| Formula | Symmetry | Theory | Remark | Result |
|---|---|---|---|---|
| Ba2VBr6 | P21/c | Boltzmann equation in r2SCAN+rVV10 | without scattering by spins | r2SCAN Boltzmann-transport lattice thermal conductivity anisotropy (highest/lowest direction) at 300 K 1.44; smallest eigenvalue of the κL tensor at 300 K (r2SCAN-BTE) 0.66 W/m·K; average κ_lat (r2SCAN+vdW, 300 K) 0.801 W/m·K |
| chalcopyrite zinc silicon diarsenide | - | r2SCAN+rVV10 | - | maximum electromechanical coupling coefficient k_t² 0.0 %; largest d33 over all crystal orientations 0.599 pC/N; largest e33 over all crystal orientations 0.07 C/m2; highest e31,f of a substrate-clamped film 0.13 C/m2; g33,max 5.4 mV m/N; highest thin-film figure of merit for energy harvesting (e31,f²/ε) 0.1 GPa |